First-principles data

| Crystal | Space group | System | Functional | Remark | Eb,p (classical, CC diagram, q = +1 before capture) [eV] | Marcus barrier for hole capture in charge state +1 [eV] |
|---|---|---|---|---|---|---|
| monoclinic zirconia | P21/c | Ba at the Zr position, total magnetization (μB): 2 for q = +2, 1 for q = +1 | r²SCAN | the same atoms are lower as another defect; one charge would lose its carrier to a band; the host also self-traps holes; from an extrapolated curve; such barriers missed their lab check, and real ones can be far lower | 0.25 | 0.26 |